Simulation summary

With hybrid DFT (HSE06), we obtain for rhombohedral SrNiLiGa intermetallic (space group R3m) (remark: without LO-TO splitting) a highest optical phonon frequency at Γ of 404 cm^-1. Calculations on triclinic Cu2ScAlS3Se (space group P1) with DFT (PBEsol) (remark: without LO-TO splitting) yield a highest optical phonon frequency at Γ of 434 cm^-1. With vdW-DF3-opt1, we obtain for orthorhombic magnesium cadmium zinc selenide (Mg2CdZnSe4) (space group Pmm2) a mean atomic volume of 25.7 Å³ per atom. Calculations on rhombohedral LaMgAuAg intermetallic (space group R3m) with DFT (PBEsol) yield a Debye temperature from elastic constants of 206.3 K. With hybrid DFT (HSE06), we obtain for BeZn2SeTe2 (space group P63mc) (on the lattice of BeZn2STe2) a calculated direct band gap of 1.896 eV. With DFT (r2SCAN), we obtain for Ru3ZnSi2 (space group P4/mmm) a mean atomic volume of 12.7 Å³ per atom. With hybrid DFT (HSE06), we obtain for rhombohedral Zn2Cd3S3Te2 (space group R3m) a formation energy per atom of -0.68 eV atom⁻¹. With rSCAN, we obtain for tetragonal strontium copper silicide (SrCuSi3) (space group I4mm) a mean atomic volume of 17.9 Å³ per atom. Calculations on AlB2-type HfB2 (+2.25% biaxial strain in (10-10), no Poisson relaxation) with OFR2 yield an electronic density of states near the Fermi level (within about 0.2 eV) of 0.098 states/eV per atom, an E_strained − E_unstrained of 18.65 meV/atom and a direction-averaged in-plane stress σip (positive for tension) of 13.26 GPa. Calculations on LaZnGaAl2 (space group Imm2) with DFT (LDA) yield an electronic density of states near the Fermi level (within about 0.2 eV) of 0.297 states/eV per atom. Calculations on trigonal aluminum bismuth chloride (AlBiCl6) (space group P312) with rVV10 yield an electron effective mass of 1.29 m_e. With DFT (r2SCAN), we obtain for monoclinic rubidium beryllium fluoride (RbBe2F5) (space group C2) (+3% shear, axes [010] and [100]) a mean NN distance of 1.681 angstrom, a shortest F nearest-neighbour distance of 1.488 angstrom and a longest F–neighbour distance in the first coordination sphere of 1.579 angstrom. Calculations on tetragonal beryllium cadmium selenide (BeCd3Se4) (space group I-42m) with N12 yield a formation energy per atom of -0.54 eV atom⁻¹. With DFT (r2SCAN), we obtain for orthorhombic barium strontium oxide (Ba3Sr4O7) (space group Immm) (-1.2% [001] uniaxial strain) a wavenumber of the lowest-lying optical phonon at the Brillouin zone centre (negative if imaginary) of 57.27 cm^-1, a direction-averaged optical dielectric constant of 3.704 and a n∞ (orientational average) of 1.925. Calculations on CaLiP (space group P63/mmc) with MACE-MPA-0 (machine-learned potential) (remark: without LO-TO splitting) yield a highest optical phonon frequency at Γ of 422 cm^-1. Calculations on trigonal Ba3As6N8O6 (space group P-3) with SevenNet-0 (machine-learned potential) yield a mean atomic volume of 15.7 Å³ per atom.